S_N in sinoite (Si2N2O) (on 1 of 12 sublattice sites) was studied in HSE06@PBE, where its calculated widest gap near the Fermi level equals 3.105 eV, its calculated gap between filled and empty levels equals 2.016 eV, its net spin moment of the cell equals 1 μB and its largest spin moment on one atom equals 0.250 μB.

Neutral V_Zr in ferroelectric orthorhombic ZrO2 (24-site supercell) was studied in r2SCAN meta-GGA, where its calculated widest gap near the Fermi level equals 2.906 eV and its calculated gap between filled and empty levels equals 0.203 eV. Measurements on undoped ZrO2 (phase not stated) find a band gap of 5.8 eV.

Within HSE06@PBE, neutral S_i in Cd5S3Se2 [Cm, No. 8] (30-site supercell) is found to have a calculated widest gap near the Fermi level of 1.324 eV and a calculated gap between filled and empty levels of 1.324 eV.

Within r2SCAN meta-GGA, neutral V_S (site 1 of 2) in Cd2SSe [R3m, No. 160] (32-site supercell) is found to have a calculated widest gap near the Fermi level of 1.401 eV and a calculated gap between filled and empty levels of 1.401 eV.

Within GGA-PBEsol, vanadium substituting for Ta (site 3 of 3) in TaNbO5 [P1, No. 1] (on 1 of 6 sublattice sites) is found to have a calculated widest gap near the Fermi level of 2.464 eV and a calculated gap between filled and empty levels of 2.464 eV.

Within HSE06@PBE, MgCd2ZnO4 [Pm, No. 6] is found to have a calculated widest gap near the Fermi level of 1.999 eV and a calculated gap between filled and empty levels of 1.999 eV.

CdZn2Se3 [P3m1, No. 156] was studied in GGA-PBE, where its calculated widest gap near the Fermi level equals 0.906 eV and its calculated gap between filled and empty levels equals 0.906 eV.

Within GGA-PBEsol, Ga substituting for Al in InAlP2 [P-4m2] (1 in 8) is found to have a calculated widest gap near the Fermi level of 1.500 eV and a calculated gap between filled and empty levels of 1.500 eV. As measured, Al0.5In0.5P (alloy, F-43m) has a smallest direct gap of 2.61 eV (film, 6e+17 carriers per cm³, p-type cladding layer in laser structure, photoreflectance).

Within GGA-PBEsol, Cs2YAgCl6 [Fm-3m, No. 225] is found to have a calculated widest gap near the Fermi level of 3.695 eV and a calculated gap between filled and empty levels of 3.695 eV.

Within r2SCAN+D3(BJ)-ATM, SnGeO4 [Cmmm, No. 65] is found to have a calculated widest gap near the Fermi level of 1.892 eV and a calculated gap between filled and empty levels of 1.892 eV.

Within HSE06 hybrid DFT, C_N (site 3 of 5) in Sc3InN4 [Pmmm, No. 47] (on 1 of 16 sublattice sites) is found to have a calculated widest gap near the Fermi level of 0.549 eV and a calculated gap between filled and empty levels of 0.000 eV.

Neutral V_Ga (site 1 of 2) in ScGa2Al3N6 [Cm, No. 8] (36-site supercell) was studied in GGA-PBE, where its calculated widest gap near the Fermi level equals 2.410 eV and its calculated gap between filled and empty levels equals 0.214 eV.